First-principles data

Q: What does PBEsol give for ZrTi3S8 (space group R-3m) (remark: doubtful: the cell and its end members may not have kept one structure)?
A: The TiS2–ZrS2 mixing energy (Fd-3m endmembers as reference) is 10.21 meV per atom.